Simulation summary

We ran PET-OMAD-S (machine-learned potential) on Ga2Al2SbAs3 [P-4m2] and found that its ΔEf is -0.3 eV per atom. When rock-salt GaN [No. 225] is calculated with WC (remark: doubtful: it includes the strain energy of another functional's geometry), the ΔEf is -0.1 eV per atom. Measurements on GaN (P63mc) find a formation enthalpy of -160 kJ/mol. When α-Si₃N₄ is calculated with revPBE+D3(BJ) (remark: doubtful: it includes the strain energy of another functional's geometry), the ΔEf is -1.2 eV per atom. As measured, it has a formation enthalpy of -828.9 kJ/mol, or -1.227 eV/atom (α). When RhNiCuAl₃ [No. 63] is calculated with DFT (PBEsol), the ΔEf is -0.5 eV per atom. When Ge₂BiGaTe₅ [No. 156] is calculated with rev-vdW-DF2, the ΔEf is -0.1 eV per atom. When Ca₂HfRuO₆ [No. 123] is calculated with DFT (r2SCAN) (remark: doubtful: it includes the strain energy of another functional's geometry), the ΔEf is -2.7 eV per atom. When HgZnS2 [P3m1] is calculated with PET-OMat-S+D3(BJ) (machine-learned potential), the ΔEf is -0.5 eV per atom. When ZrGeO₄ [No. 11] is calculated with DFT (PBE), the ΔEf is -2.4 eV per atom. When Ti6ZnSn [P-6m2] is calculated with DFT (PBEsol), the ΔEf is -0.2 eV per atom. When Cs₄BiTaH₁₂ [No. 164] is calculated with DFT (PBE), the ΔEf is 0.2 eV per atom. We ran LAK on B₃N₂Sb [No. 187] (remark: doubtful: it includes the strain energy of another functional's geometry) and found that its ΔEf is 1.5 eV per atom. We ran PET-MAD-S 1.6 (machine-learned potential) on CdCuS₂ [No. 156] and found that its ΔEf is -0.5 eV per atom. We ran MACE-MPA-0 (machine-learned potential) on cubic SiP₂ and found that its ΔEf is -0.1 eV per atom. We ran DFT (LDA) on Rh2PtNi [P3m1] (remark: doubtful: it includes the strain energy of another functional's geometry) and found that its ΔEf is 0.1 eV per atom. When MoOs₂Al [No. 225] is calculated with DFT (PBE), the ΔEf is -0.1 eV per atom. We ran LAK on Sr₂GaTaO₆ [No. 87] (remark: doubtful: it includes the strain energy of another functional's geometry) and found that its ΔEf is -3.1 eV per atom.